| crystal | symmetry | system | method | remark | result |
|---|---|---|---|---|---|
| 4H-SiC | P63mc | C on Si's site next to a vacancy of Si, 4H polytype, charge -3, spin 1/2, on the hexagonal site of Si and the quasi-cubic site of Si, about Cs symmetry, nucleus: C with 4 Si at 1.87 to 1.91 Å, 2.91 Å from the atom with the most spin, mean of 2 alike | DD-PBE0 on HSE06 geometries | - | isotropic ¹³C hyperfine coupling a 21.8 MHz; axial ¹³C hyperfine coupling b (A∥ = a + 2b) 3.47 MHz; net spin on the atom (in its Voronoi cell) 0.033 electrons |
| CH3F* on Al/Ni-terminated NiAl(110) | - | - | optB88-vdW//rev-vdW-DF2 | the same calculation in rev-vdW-DF2 missed its lab check on binding energies | harmonic free energy of adsorption at 10 Pa (200 °C) 0.73 eV; harmonic free energy of adsorption at 10 Pa (300 °C) 0.92 eV; harmonic free energy of adsorption at 10 Pa (400 °C) 1.12 eV |
| dried amorphous SiO2, with strained, exposed Si and 1.4 free OH per nm² | - | C atom (in C5HF6O2; bonded to 3 F and C; C-F 1.33 to 1.35 Å, C-C 1.52 Å) of reacted hexafluoroacetylacetone (enol) (split into C5HF6O2 (on Si) and H (on O)), coverage 0.69 per nm² | HSE06 ΔSCF on r²SCAN+rVV10 geometries | not checked against measurements; one small patch, and a learned potential made the glass; the surface is metastable, as it has a lower form; other products may be lower | core-level C 1s binding-energy shift (relative to C bonded to 3 F and C in gaseous Hhfac, 1.32, 1.34, 1.35 and 1.54 Å from its heavy neighbours) -0.34 eV |
| polar o-HfO2 (100) (bulk Pmn2_1, free-standing slab, 3 cation layers) | - | indexing cell: 3.4 × 5.1 × 3.8 Å, adsorbates: none | PBEsol on r²SCAN+rVV10 geometries | not checked against measurements; it may have no barrier to the lower form; only metastable | surface energy (mean of both faces) 2.0 J/m²; energy relative to the bulk monoclinic (P21/c) phase 1747.2 meV per cation; magnitude of the difference between its faces' vacuum levels 0.00 eV |
| cleavage of the Ge–Sn bond by aqueous OH⁻ in the Ge(OH)3-SnH3 cluster model of GeSn | - | 3 extra explicit H2O, [etchant] = 1 M, associative pathway | PBE0-D3(BJ)/SMD//B3LYP-D4 | this method missed its lab check; the change with temperature is unreliable | log10 of the Eyring rate per bond in s⁻¹ (80 °C, 1 mol/L of etchant) 0.6 |
| N_O defect in melt-quenched amorphous InGaZnO4 (quench rate: 3 K/ps) | - | site: O, original bonds: O–Ga 1.84 Å, O–Ga 1.86 Å, O–In 2.20 Å | HISS | a learned potential made the glass; not checked against measurements, and a related check on crystals missed; a single hole may be bound too weakly; one site in one model; includes a lasting rearrangement of the glass | transition level below conduction band (+1/0) 1.97 eV; transition level above valence band (+1/0) 1.69 eV |
| amorphous mixed oxide of indium, gallium and zinc in the atomic proportions 2:1:1 | - | In atom (neighbours O at 2.09, 2.14, 2.17, 2.23, 2.26 and 2.33 Å; nearest metal In at 3.23 Å), defect-free, melt-quenched sample 5 | LAK ΔSCF on r²SCAN geometries | not checked against measurements; a learned potential made the glass | core-level In 3d binding-energy shift (relative to its element's mean in the defect-free film) 0.11 eV |
| AlN(0001) slab with three F adatoms per four first-layer Al atoms | - | Al atom (in C2H6Al; bonded to 2 C, and to 2 F of the surface) of reacted AlMe2Cl (split into C2H6Al (on Al and F) and Cl (on Al)), at a coverage of 1.00/nm² | PBEsol ΔSCF on r²SCAN+rVV10 geometries | its lab check passed, but had no case like this; the slab has an unscreened polarization field; the slab's own field lowers the top's lines by roughly 0.55 eV against the substrate's; other products may be lower | core-level Al 2p3/2 binding-energy shift (relative to the substrate's own line) 1.42 eV |
| amorphous SiO2 with one OH group to six Si (modelled as Si36O75H6) | - | one NH3 molecule, at one cell's lowest site, centred 1.99 Å from the nearest atom of the undisturbed glass, closest contact N to H 1.57 Å, at rest | r²SCAN+rVV10 | the glass is a bond-switching model | Bader charge of the molecule 0.09 e; longest bond length in the molecule 1.021 Å; largest displacement of an atom of the glass 0.81 Å; strain energy of the glass 0.31 eV |
| beta-Si3N4 | - | nearest-neighbor O_i–O_i pair, charge -1, spin 1/2, about C1 symmetry, nucleus: O with 2 Si at 1.64 to 1.69 Å, part of the defect, 2.24 Å from the atom with the most spin | r²SCAN on HSE06 geometries | - | quadrupole coupling eQVzz/h of ¹⁷O -4.11 MHz; net spin on the atom (in its Voronoi cell) 0.088 electrons |
| amorphous mixed oxide of indium, gallium and zinc in the atomic proportions 2:2:1 | - | H atom (of a hydroxyl; nearest O at 1.020 and 1.54 Å; its O has In at 2.16 Å (which has 5 O), In at 2.24 Å (6 O), In at 2.30 Å (6 O)) at interstitial H (charge +1; as a hydroxyl; nearest metals In at 2.3 Å, In at 2.6 Å, In at 2.7 Å, In at 2.7 Å and Ga at 3.0 Å) | HSE06 on r²SCAN geometries | such values missed their lab check, which had only other elements; a learned potential made the glass; includes a lasting rearrangement of the glass | quadrupole coupling C_Q of ²H 0.153 MHz; field-gradient asymmetry η 0.07 |
| surface step RhF6* + AlI3* → RhF5* + AlFI3* on the Al/Rh-terminated (110) face of RhAl | - | - | harmonic transition-state theory on rev-vdW-DF2 | this method missed its lab check on barriers; an adsorbate has partly split; no saddle, as the path falls straight to the products; further bonds break past the saddle | log10 of the backward rate constant in s⁻¹ (300 °C, per site at unit coverages) -26.3 |
| TiO2 (rutile phase, 8-f.u. supercell, 1 O replaced with S) | - | stress-free, space group Cm, the ideal rutile cell's axes a ≤ b | DFT (LDA) | the same calculation in PBEsol on the r2SCAN+rVV10 structure missed its lab check | optical permittivity along a 7.88; optical permittivity along b 7.85; optical permittivity along c 9.78 |
| H-terminated GaN(0001)-(2×2) with N adatoms | - | reaction H* + H* → H2(g) (recombinative desorption) at an adatom and the nearest rest atom (N-H and Ga-H), 1.05 nm² slab cell | rev-vdW-DF2//r²SCAN+rVV10 | not checked against measurements | reaction energy (to the separated products) 2.79 eV; reaction energy (to the adsorbed products, before desorption) 2.65 eV; desorption energy of the gaseous product 0.13 eV |
| SiH4* decomposition to SiH3* and H* on the (111) face of rhodium carrying 1.3 acetylacetonate groups per square nanometer | - | 1.57 nm² cell, acac: acetylacetonate | harmonic transition-state theory on optB88-vdW//rev-vdW-DF2 | the same calculation in rev-vdW-DF2 missed its lab check on clean surfaces' barriers; a bond is so stretched that an adsorbate may be little more than its pieces; an adsorbed state may be short-lived; the path may rise further; only an estimate, as no saddle converged; further bonds break past the saddle | log10 of the backward rate constant in s⁻¹ (300 °C, per site at unit coverages) -6.4 |
| phosphorus-doped 4H-SiC (P6_3mc) with [P_Si] = 7.6×10²⁰ cm⁻³ (1.56% of that sublattice) | - | ordered array of neutral impurities on quasi-cubic (k) sites, 4 nearest-neighbor C, pure host's r2SCAN lattice, local symmetry 3m, spin-orbit coupling neglected | TASK on r²SCAN geometries | the same calculation in HSE06 missed its lab check; another form is close in energy, and other methods may prefer it | theoretical change in the band gap (undoped host with as many electrons in jellium) -0.020 eV; optical effective mass (undoped host with as many electrons in jellium) 0.407 m_e; unscreened plasma energy (undoped host with as many electrons in jellium) 1.60 eV |
| CH3 adlayer on the Hf/N-terminated HfN(100) surface | - | simulation cell of 1.03 nm² in the surface plane | rev-vdW-DF2 | not checked against measurements | mean adsorption energy per adsorbate (negative if bound) (1.0 per nm²) -2.48 eV; mean adsorption energy per adsorbate (negative if bound) (2.9 per nm²) -2.48 eV; mean adsorption energy per adsorbate (negative if bound) (4.9 per nm²) -2.48 eV; mean adsorption energy per adsorbate (negative if bound) (5.8 per nm²) -2.42 eV; mean adsorption energy per adsorbate (negative if bound) (7.8 per nm²) -2.31 eV; mean adsorption energy per adsorbate (negative if bound) (8.8 per nm²) -2.24 eV |
| gas-phase abstraction TS for MoCl5 + H → MoCl4 + HCl | - | reaction path with spin multiplicity 3 | ωB97X-D3(BJ) | - | magnitude of the imaginary frequency 467 cm-1; total Hirshfeld charge on the first reactant's atoms -0.03 e; net spin population on the first reactant's atoms 1.17 |
| aqueous conversion of [Si(C3H2O4)(C3H3O4)(OH)(H2O)2] (octahedral, singlet, ligand bound by 3 carboxyl O, protonated at carboxyl O) to [Si(C3H3O4)2(OH)2] (tetrahedral, singlet, ligand bound by 2 carboxyl O, protonated at carboxyl O ×2) | - | balanced by liquid water; ligand, in any protonation state: malonate | ωB97M-V/SMD//B3LYP-D4 with no outer waters | not checked against measurements | standard Gibbs energy change at 25 °C -18.7 kJ/mol |
| tetragonal (P42/nmc) ZrO2 with Y on 6.25% of the cation sites and compensating vacancies on 1.56% of the O sites | - | clamped to the polar phase's (001) plane at -3% biaxial strain, in its own lowest orientation, one quasi-random Zr30Y2O63 cell | r²SCAN+rVV10 | this method missed its lab check | energy relative to the polar Pca21 film -35.8 meV per formula unit |
| amorphous Ga2O3 | - | O atom (bonded to 3 Ga; 3.67 Å from the defect) at interstitial H (charge -1; as a hydroxyl; nearest metals Ga at 2.4 Å, Ga at 2.6 Å, Ga at 2.7 Å, Ga at 2.8 Å and Ga at 2.9 Å) | DFT-r2SCAN | such values missed their lab check; a learned potential made the glass; metals trap two of the electrons, and in HSE06 such forms are almost never as stable as charge +1; includes a lasting rearrangement of the glass | quadrupole coupling C_Q of ¹⁷O 5.05 MHz; field-gradient asymmetry η 0.70 |
| the reaction TaF5(g) + 5/2 [AlH(CH3)2]2(g) → Ta(s) + 1/2 Al(CH3)3(g) + 4 Al(CH3)2F(g) + 1/2 Al(CH3)F2(g) + 5/2 H2(g) | - | - | CCSD(T) with measured sublimation enthalpies | - | reaction enthalpy at 298 K -0.58 eV |
| solid Mo(C5H5)(CF3)(CO)3 (CF3 has SMILES F[C-](F)F) | - | molecular crystal, space group P1, 1 formula unit per primitive cell | r²SCAN-D4//rev-vdW-DF2 | the same calculation in rev-vdW-DF2 missed its lab check on differences between like compounds | static sublimation energy (no vibrations) 90.4 kJ/mol; sublimation enthalpy at 298 K 85.4 kJ/mol; D4 dispersion part of the static sublimation energy 47.6 kJ/mol |
| dissociation step *CH2C(O)O → *CH2 + *CO2 on the (111) facet of Ni | - | - | rev-vdW-DF2 | this method missed its lab check | activation barrier from the adsorbed reactant 0.66 eV |